Calculated properties

## TaNbPd2 (space group P4mm, no. 99)
vdW-DF3-opt1 results
near-Fermi-level density of states (DOS, window half-width ≈ 0.2 eV): 0.729 states/eV per atom
Fermi-surface average of v_F: 3.826 10⁵ m/s

## La2BiO2 (space group I4/mmm, no. 139), sheared by +2.25% between the [001] and [100] axes
DFT-PBEsol results
near-Fermi-level density of states (DOS, window half-width ≈ 0.2 eV): 0.157 states/eV per atom
total energy per atom referenced to zero strain: 0.911 meV per atom
shear stress: 0.567 GPa

## PtAu5 (space group Cmmm), -3.6% biaxial strain in the (100) plane, other dimensions held
DFT-r2SCAN results
near-Fermi-level density of states (DOS, window half-width ≈ 0.2 eV): 0.267 states/eV per atom
total energy per atom referenced to zero strain: 57.23 meV per atom
average in-plane stress (tensile positive): -16.63 GPa

## Cu2In2Sn (space group P-3m1, no. 164), at the lattice parameters of Rh2In2Sn
DFT-PBEsol results
near-Fermi-level density of states (DOS, window half-width ≈ 0.2 eV): 0.340 states/eV per atom
isotropically averaged Drude plasma energy: 7.611 eV
free-carrier plasma energy in the ab plane: 7.815 eV
c-axis unscreened plasma energy: 7.187 eV
⟨ρλ⟩ (orientational average): 9.415 10⁻¹⁶ Ω m²
ρλ perpendicular to the c-axis: 8.954 10⁻¹⁶ Ω m²